Simulation summary

When HgMoSe₂ (#187) is calculated with r2SCAN+rVV10, the volume is 22.2 Å³/atom.
When Ir4Ge3 (P21/m) is calculated with r2SCAN, the volume is 15.5 Å³/atom.
When Ga2SiTe5 (Cc) is calculated with r2SCAN+rVV10, the magnetic moment is 0.00 μB/atom.
We ran PBEsol on Ti2Mn4SnGe (P4/mmm) and found that its largest atomic moment is 1.17 μB, its magnetisation is 0.44 T, its size of the spin polarisation at Fermi level is 92 % and its lead of parallel spins over the best other order is 33 meV per magnetic atom.
We ran r2SCANh on GeTc₂O₆ (#136) and found that its formation energy is -1.76 eV/atom.
When Cu2Cd2O5 (P42/m) is calculated with r2SCAN, the volume is 11.7 Å³/atom.
We ran r2SCAN on LiMnN (P4/nmm) and found that its density is 4.13 g/cm³, its energy above competing phases is 53 meV/atom and its cohesive energy is 3.74 eV/atom.
When Ni₂CoMoO₆ (#12) is calculated with r2SCAN+U, the formation energy is -1.43 eV/atom.
When Cu₂FeF₆ (#15) is calculated with HSE06, the calculated least direct gap is 2.11 eV and the density is 3.39 g/cm³.
When Tl₅Gd₃O₁₂ (#148) is calculated with r2SCAN, the formation energy is -1.86 eV/atom.
When CoSn₂O₆ (#4) is calculated with r2SCAN+U+rVV10, the volume is 11.6 Å³/atom.
When NiZrWN4 (P-1) is calculated with r2SCAN, the density is 7.64 g/cm³.
When Ta3N2 (Pmn21) is calculated with r2SCAN, the magnetic moment is 0.00 μB/atom.
In the lab, ZnO (P63mc) shows a band gap of 3.2 eV (bulk). When zinc(II) oxide (#194) is calculated with HSE06, the calculated least direct gap is 2.23 eV.
We ran r2SCAN on SrMo₂SnAs₆ (#1) and found that its density is 6.55 g/cm³, its energy above competing phases is 147 meV/atom, its cohesive energy is 3.67 eV/atom and its states at Fermi level is 0.24 per eV per atom.
When Gd2HfO5 (Cmcm) is calculated with HSE06, the calculated least direct gap is 5.59 eV.
When LiMgCo3Sn3 (P-3m1) is calculated with r2SCAN, the formation energy is -0.01 eV/atom.
When AlMo₃O₆ (#148) is calculated with r2SCAN (remark: the magnetic order is undecided), the magnetic moment is 0.00 μB/atom.
When RbYO2 (R-3m) is calculated with r2SCAN, the magnetic moment is 0.00 μB/atom.
We ran the learned potential PET-OMATPES, at its own relaxed structure and not DFT's on V3Sb4 (C2/m) and found that its volume in a learned potential, at its own relaxed structure is 21.35 Å³ per atom, its formation energy in a learned potential, at its own relaxed structures is -0.183 eV per atom and its energy above rivals in a learned potential, at its own relaxed structures is -1 meV per atom.
When Ta₂MoC₂ (#129) is calculated with r2SCAN, the formation energy is -0.55 eV/atom.
We ran r2SCAN+rVV10 on Ba2GeTe2Se2 (Pnma) and found that its magnetic moment is 0.00 μB/atom.
We ran r2SCAN+rVV10 on Nb₄P₃N (#162) and found that its density is 6.76 g/cm³, its energy above competing phases is 104 meV/atom, its cohesive energy is 6.41 eV/atom and its states at Fermi level is 0.20 per eV per atom.
When rubidium fluorosilicate (#71) is calculated with r2SCAN, the magnetic moment is 0.00 μB/atom.